Calculations on the reaction pyridine → C5H5N(H)* (in which the surface's O-H bond parts, with what it took from the surface in brackets) on amorphous MoO3 slab with a surface OH density of 4.1 per nm², modeling the native oxide on molybdenum (1.46 nm² periodic slab, gas held at 10 Pa) with transition-state theory on ωB97M-V//r²SCAN+rVV10 (remark: r2SCAN+rVV10 missed its lab check on sticking probabilities; no saddle was found; one patch of a glass that a learned potential made; other bonds change too; the product can fall back, so it assumes a further step that takes 1 s) yield a log10(r_net / s⁻¹) per site at 150 °C, competing reactions neglected of 4.5, a log10(r_net / s⁻¹) per site at 250 °C, competing reactions neglected of 2.9, a log10(r_net / s⁻¹) per site at 350 °C, competing reactions neglected of 0.5 and a log10(r_net / s⁻¹) per site at 450 °C, competing reactions neglected of -1.3.
With transition-state theory on optB88-vdW//r²SCAN+rVV10, we obtain for the reaction [C2H3O2]* + Hf(NEtMe)4 → NEtMe* + [C2H3O2]Hf(NEtMe)3* (Hf(NEtMe)4 = tetrakis(ethylmethylamido)hafnium) at a full inhibitor layer of acetic acid (bound by AcOH → C2H3O2* + ½ H2; 7.6 per nm²), less one molecule per cell, on bare Ru(0001) (1.57 nm² cell, gas at 10 Pa) (remark: not checked against measurements; from a constrained structure, not a true saddle; the final products' energy is unknown; with estimated vibrations) a log10(r_net / s⁻¹) per site at 150 °C, competing reactions neglected of -32.3, a log10(r_net / s⁻¹) per site at 250 °C, competing reactions neglected of -27.4 and a log10(r_net / s⁻¹) per site at 350 °C, competing reactions neglected of -24.1.